Calculated properties

Within transition-state theory on rev-vdW-DF2//r²SCAN+rVV10, the reaction GaCH3(g) + NH2* → NH(GaH(CH3))* (insertion in a surface bond) at a surface Al atom on (0001) surface of AlN, hydrogen-terminated away from the reaction site (0.75 ML H coverage, H on an adjacent Al, 1.00 nm² surface cell) (remark: not checked against measurements; a higher saddle may lie on the way; the surface rearranged as it relaxed) is found to have a lg(r/s⁻¹) per free surface site, gas → TS, 1 Torr, 1100 °C of 1.3, a lg(r/s⁻¹) per free surface site, gas → TS, 1 Torr, 1350 °C of 1.5 and a lg(r/s⁻¹) per free surface site, gas → TS, 1 Torr, 1600 °C of 1.7.